Q: What does harmonic transition-state theory on rev-vdW-DF2 give for the reaction of adsorbed cyclo[CH(O)CHCHCHCH] with adsorbed O to adsorbed cyclo[CCHCH(O)CHCH] and OH on W(110) (remark: this method missed its lab check on barriers)?
A: The base-10 logarithm of the per-site forward rate constant in s⁻¹ at 200 °C and unit coverages is -2.9, the base-10 logarithm of the per-site forward rate constant in s⁻¹ at 300 °C and unit coverages is -0.1, the base-10 logarithm of the per-site forward rate constant in s⁻¹ at 400 °C and unit coverages is 1.9 and the common logarithm of the rate constant of the back reaction in s⁻¹ per site, at 300 °C and unit coverages is 9.1.

Task: estimate the harmonic transition-state theory on rev-vdW-DF2 result for the surface reaction CH3CCH3_ads → CH3CCH2_ads + H_ads on CoSi(100), Co/Si termination (remark: this method missed its lab check on barriers).
Answer: log10 k_fwd (s⁻¹) at 200 °C 11.3, log10 k_fwd (s⁻¹) at 300 °C 11.7, log10 k_fwd (s⁻¹) at 400 °C 12.0 and common logarithm of the rate constant of the back reaction in s⁻¹ per site, at 300 °C and unit coverages 9.9

Task: estimate the harmonic transition-state theory on rev-vdW-DF2 result for the reaction of adsorbed cyclo[CCHCHCHCHCH] with adsorbed O to adsorbed cyclo[CCCHCHCHCH] and OH on Ir(211) (remark: this method missed its lab check on barriers).
Answer: base-10 logarithm of the per-site forward rate constant in s⁻¹ at 200 °C and unit coverages -2.4, base-10 logarithm of the per-site forward rate constant in s⁻¹ at 300 °C and unit coverages 0.3, base-10 logarithm of the per-site forward rate constant in s⁻¹ at 400 °C and unit coverages 2.3 and common logarithm of the rate constant of the back reaction in s⁻¹ per site, at 300 °C and unit coverages 2.9

Q: What does harmonic transition-state theory on optB88-vdW//rev-vdW-DF2 give for the splitting of surface-bound SiHI into surface-bound SiI and one hydrogen adatom on the nickel/silicon-terminated (010) face of NiSi (b the shortest axis, c the longest) (remark: the same calculation in rev-vdW-DF2 missed its lab check on barriers)?
A: The log10 k_fwd (s⁻¹) at 200 °C is 8.7, the log10 k_fwd (s⁻¹) at 300 °C is 9.5, the log10 k_fwd (s⁻¹) at 400 °C is 10.1 and the common logarithm of the rate constant of the back reaction in s⁻¹ per site, at 300 °C and unit coverages is 7.4.

Q: What does harmonic transition-state theory on rev-vdW-DF2 give for the elementary step RuO(acac)* → RuO* + acac* over the Ru(10-15) slab (acac: acetylacetonate) (remark: this method missed its lab check on barriers)?
A: The log10 k_fwd (s⁻¹) at 200 °C is 3.9, the log10 k_fwd (s⁻¹) at 300 °C is 5.6, the log10 k_fwd (s⁻¹) at 400 °C is 6.8 and the common logarithm of the rate constant of the back reaction in s⁻¹ per site, at 300 °C and unit coverages is 2.4.

Q: What does harmonic transition-state theory on RPBE//rev-vdW-DF2 give for surface decomposition of SiBr4* to SiBr3* + Br* on the Si termination of Mo3Si(110) (remark: DFT didn't follow the whole path; the reactant is unbound in this method, so this means little)?
A: The log10 k_fwd (s⁻¹) at 200 °C is 10.5, the log10 k_fwd (s⁻¹) at 300 °C is 10.9 and the log10 k_fwd (s⁻¹) at 400 °C is 11.1.

Task: estimate the harmonic transition-state theory on RPBE//rev-vdW-DF2 result for the reaction CH2NH2* → CH2NH* + H* on Al-terminated γ-TiAl(110).
Answer: log10 k_fwd (s⁻¹) at 200 °C 1.8, log10 k_fwd (s⁻¹) at 300 °C 3.7, log10 k_fwd (s⁻¹) at 400 °C 5.1 and common logarithm of the rate constant of the back reaction in s⁻¹ per site, at 300 °C and unit coverages 3.9

Q: What does harmonic transition-state theory on rev-vdW-DF2 give for Al(CH3)F2* → AlF2* + CH3* on Al-terminated RuAl(100) (remark: this method missed its lab check on barriers)?
A: The log10 k_fwd (s⁻¹) at 200 °C is -2.5, the log10 k_fwd (s⁻¹) at 300 °C is 0.2, the log10 k_fwd (s⁻¹) at 400 °C is 2.2, the common logarithm of the rate constant of the back reaction in s⁻¹ per site, at 300 °C and unit coverages is 6.2 and the log₁₀ of the surface reaction probability per collision from the gas phase at 300 °C is 0.0.